* peroxo species hosting self-trapped holes (charge state +2) in amorphous In-Ga-Zn-O (cation composition 3:1:2), VBM-site average: HSE06 (remark: a learned potential made the glass; not checked against measurements, and a related check on crystals missed) transition level below conduction band (+2/0) 1.26 eV, transition level above valence band (+2/0) 0.91 eV
* amorphous Si3N4 with 4.3 NH2 and 4.3 NH per nm², WF6 adsorbed on a full inhibitor layer of acetylacetone (enol) (bound by Hacac + NH2* → C5H7O2* + NH3; 3.4 per nm²), 1.16 nm² cell: transition-state theory on optB88-vdW//r²SCAN+rVV10 (remark: not checked against measurements; one patch of a glass that a learned potential made; the slab has a lower form; with estimated vibrations) log10 of the rate constant of molecular desorption in s⁻¹ (250 °C) 12.5
* H-covered Ge(001)-2×1, strained by −1.5% in its plane, reaction H* + H* → H2(g) (recombinative desorption) with one atom from each of two neighbouring top atoms that aren't dimerised (GeH-H and GeH-H), 2.48 nm² cell: r²SCAN+rVV10 zero-point correction to the activation barrier -0.14 eV, zero-point correction to the reaction energy (to the separated products) -0.13 eV
* adsorbate-free Rh (111) facet, C atom (in CH3; bonded to 3 H, and to 3 Rh of the surface) of reacted GaMe3 (split into CH3Ga (on Rh) and 2 × CH3 (on Rh)), areal coverage of 1.01 per square nanometer: r²SCAN ΔSCF on r²SCAN+rVV10 geometries (remark: not checked against measurements; other products may be lower) core-level C 1s binding-energy shift (relative to C bonded to 3 H and Ga in gaseous GaMe3, after adding the adsorbate-free surface's work function) -0.38 eV, initial-state part of the C 1s shift (relative to C bonded to 3 H and Ga in gaseous GaMe3, after adding the adsorbate-free surface's work function) 2.83 eV, final-state (screening) part of the C 1s shift (relative to C bonded to 3 H and Ga in gaseous GaMe3, after adding the adsorbate-free surface's work function) -3.21 eV
* monoclinic HfO2 in P21/c, As on Hf's site, net spin 1 μB at charge -4 and 0 μB at charge -5: DD-r²SCAN (remark: it has rearranged away from the named sites; one charge is never the lowest (negative U); such barriers missed their lab check, and real ones can be far lower) classical capture barrier from the configuration-coordinate curves (electron capture at charge -4) 0.10 eV, Marcus capture barrier (electron capture at charge -4) 0.10 eV
* amorphous gallium-zinc oxide (1:2 Ga:Zn), Ga atom (neighbours O at 1.87, 1.92 and 2.02 Å; H at 1.55 Å; nearest metal Zn at 2.82 Å; 1.55 Å from the defect) at an O vacancy holding one H (charge +1; as H on metal; the missing O was bonded to 2 Ga and 1 Zn; nearest metals Ga at 1.7 Å, Zn at 2.9 Å, Ga at 3.0 Å, Zn at 3.4 Å and Zn at 3.4 Å): r²SCAN ΔSCF (remark: not checked against measurements; a learned potential made the glass; without the cell's charged background, about 0.2 eV higher per unit of positive charge) core-level Ga 2p binding-energy shift (relative to its element's mean in the defect-free film) 0.23 eV
* dissociative (e,2e) reaction of gas-phase BF(OH2) leading to neutral B(OH2) and the F⁺ ion: CCSD(T)//ωB97X-D3(BJ) (remark: not checked against measurements; the neutral has a lower form) thermochemical threshold energy at 0 K 24.98 eV
* freestanding (-111)-oriented monoclinic Hf0.5Zr0.5O2 (P21/c) thin film with a thickness of 5 cation layers, alternating Hf and Zr planes, 5 H2O adsorbed per 44 Å² cell on each surface: r²SCAN+rVV10 (remark: not checked against measurements; some molecules are loosely bound and turn easily; sensitive to the arrangement of H) spacing between cation layers 1 and 2 (counted from the face with the higher vacuum level) 3.144 Å, spacing between cation layers 2 and 3 (counted from the face with the higher vacuum level) 3.153 Å, spacing between cation layers 3 and 4 (counted from the face with the higher vacuum level) 3.155 Å, spacing between cation layers 4 and 5 (counted from the face with the higher vacuum level) 3.146 Å
* adsorbed HBr on bare Mo(110), not dissociated, surface concentration 0.89E14 cm-2: r²SCAN+rVV10 (remark: this method missed its lab check; at best metastable, as a reacted form is lower in r2SCAN+rVV10) adsorption energy (negative if bound) -0.59 eV
* In-Ga-Zn oxide (amorphous, 10:1:1 metal atomic ratio), O atom (bonded to 3 In at 2.06 to 2.18 Å), quenched sample no. 3, free of defects: HSE06 on r²SCAN geometries (remark: such values missed their lab check; a learned potential made the glass; the sign means little, as η is near 1) quadrupole coupling C_Q of ¹⁷O 4.77 MHz
* hafnon (HfSiO4), Al_Si defect, charge +1, spin 1, about C2 symmetry, nucleus: O with 1 Si at 1.63 Å and 2 Hf at 2.11 to 2.32 Å, 2.75 Å from the atom with the most spin, mean of 2 alike: HSE06 (remark: a lower, rearranged state exists) principal ¹⁷O hyperfine value (smallest in size) 0.40 MHz, principal ¹⁷O hyperfine value (middle in size) 0.64 MHz, principal ¹⁷O hyperfine value (largest in size) -9.16 MHz, core-polarization part of the isotropic ¹⁷O hyperfine coupling 2.62 MHz
* O⁻ formation from gaseous CrOF2 by electron-induced ion-pair dissociation, leaving CrF2⁺: B2GP-PLYP-D3(BJ)//ωB97X-D3(BJ) (remark: not checked against measurements; spin-contaminated) thermochemical threshold energy at 0 K 13.07 eV
* gas-phase reaction CuCp + H2O → Cu(OH) + CpH: r²SCAN-D4//PBE0-D3(BJ) (remark: not checked against measurements) reaction enthalpy at 298 K 59.2 kJ/mol
* an isolated pair of neutral Tc and Ag atoms, lowest electronic state found, relative to the separate atoms: scalar-relativistic PBE0 (remark: not checked against measurements) interaction energy (0.35 Å apart) 8091.0 eV, interaction energy (0.4 Å apart) 5550.1 eV, interaction energy (0.45 Å apart) 3945.2 eV, interaction energy (0.5 Å apart) 2903.6 eV, interaction energy (0.6 Å apart) 1661.8 eV, interaction energy (0.7 Å apart) 970.0 eV
* zinc-blende GaAs in F-43m, migration of the B interstitial, path: the lowest for long-range travel, charge +1: r2SCAN (remark: a rival form or path lies close; this method missed its lab check) lowest principal value of the saddle's elastic dipole less the ground state's orientation average (positive if it expands the crystal) -6.0 eV, middle principal value of the saddle's elastic dipole less the ground state's orientation average (positive if it expands the crystal) -0.1 eV, highest principal value of the saddle's elastic dipole less the ground state's orientation average (positive if it expands the crystal) 8.5 eV
* atomic F on the Al/Sc-terminated Al3Sc(111) surface, 1.1 F atoms/nm², most stable site: rev-vdW-DF2 (remark: this method missed its lab check on pure metals) adsorption energy (F taken from gaseous HF minus ½ H2, negative if exothermic) -1.80 eV
* reaction of InCl3 with Si2H6 to form In(SiH3)Cl2 and SiH3Cl in the gas phase: CCSD(T)//ωB97X-D3(BJ) (remark: not checked against measurements; its basis overbinds saddles with such heavy atoms, so the barrier is probably too low) activation enthalpy at 298 K (from separated reactants, singlet path) 108.5 kJ/mol
* La- and Ta-codoped o-ZrO2 (Pca2₁), La at 6.25% and Ta at 6.25% of the cation sublattice, (001) epitaxial film, -2% biaxial strain, alloy modeled by one Zr28La2Ta2O64 SQS: PBEsol (remark: not checked against measurements) lattice constant a 5.171 Å, lattice constant b 4.984 Å, lattice constant c 5.180 Å
* gas-phase ion-pair formation e⁻ + GeCl(OEt) → Ge(OEt)⁺ + Cl⁻ + e⁻: B2GP-PLYP-D3(BJ)//ωB97X-D3(BJ) (remark: not checked against measurements) thermochemical threshold energy at 0 K 7.07 eV
* AlH(CH3)2 adsorbed on the Al-terminated Al3Ta(110) surface: RPBE//rev-vdW-DF2 (remark: the same calculation in rev-vdW-DF2 missed its lab check on binding energies) harmonic free energy of adsorption at 10 Pa (200 °C) 0.41 eV, harmonic free energy of adsorption at 10 Pa (300 °C) 0.69 eV, harmonic free energy of adsorption at 10 Pa (400 °C) 0.97 eV
* Si in Fd-3m, Au on Si's site at the 90° Shockley partial, Burgers vector 1/6⟨112⟩, line along ⟨110⟩, glide plane (111), core structure: glide set, with the double-period reconstruction, one defect per 15.4 Å of line: r2SCAN (remark: this method missed its lab check) binding energy to the dislocation (positive if they attract, charge +1) 1.01 eV, binding energy to the dislocation (positive if they attract, charge 0) 1.10 eV, binding energy to the dislocation (positive if they attract, charge -1) 1.46 eV
* gaseous YH(OEt)2⁺, doublet, cation of: diethoxohydridoyttrium: ωB97X-D3(BJ) Hirshfeld charge on the Y atom 1.20 e, Hirshfeld charge on the lone H on the central Y 0.14 e, Hirshfeld charge on each ethoxo ligand -0.17 e, Hirshfeld spin population on the Y atom 0.14, Hirshfeld spin population on the lone H on the central Y 0.85, Hirshfeld spin population on each ethoxo ligand 0
* reaction Al(Me-amd)(CH3)* → Al(Me-amd)* + CH3* on Ru(0001), Me-amd: N,N'-dimethylacetamidinate: r²SCAN+rVV10//rev-vdW-DF2 (remark: the same calculation in rev-vdW-DF2 missed its lab check; no saddle, as the path falls straight to the products) energy of the proposed path's top above the adsorbed reactant 0.45 eV
* gas-phase reaction Al(acac)3 + HF → AlF(acac)2 + Hacac, acac: acetylacetonato: transition-state theory on ωB97M(2)//PBE0-D3(BJ) (remark: not checked against measurements; the barrier from the reactants' complex may be much higher) log10 of the rate per molecule in s⁻¹ under 100 Pa of the co-reactant (200 °C) -9.4, log10 of the rate per molecule in s⁻¹ under 100 Pa of the co-reactant (300 °C) -7.2, log10 of the rate per molecule in s⁻¹ under 100 Pa of the co-reactant (400 °C) -5.7